First-principles data

formula  space group  case  method  result
Y5Ru2O12  C2/m, No. 12  (100) slab, outermost layer Y, subsurface Y and 2 O  r²SCAN  local magnetic moment of the topmost Ru atoms 1.27 Bohr magnetons
InAlVF6  P312, No. 149  (0001) slab, outermost layer half a plane of In, subsurface 3 F  r²SCAN+U  local magnetic moment of the topmost V atoms 2.26 Bohr magnetons
TaWO5  C2/c, No. 15  (11-1) slab, outermost layer half a plane of W, subsurface O  r²SCAN+U  local magnetic moment of the topmost W atoms 0.71 Bohr magnetons
L10 MnGa  -  (101) slab, outermost layer MnGa, subsurface MnGa  r²SCAN  local magnetic moment of the topmost Mn atoms 3.92 Bohr magnetons